DFT results

[r2SCAN+rVV10] rutile TiO2 with 3 Sc for Ti and 1 interstitial Sc in 16 formula units, lowest arrangement found, stress-free, space group P1, the ideal rutile cell's axes a ≤ b (remark: this method missed its lab check; the rutile cell can't hold a distortion that may lower it; undoped rutile TiO2 comes out much too soft): c-axis soft-mode contribution normalized to the c-axis ionic dielectric constant = 0.18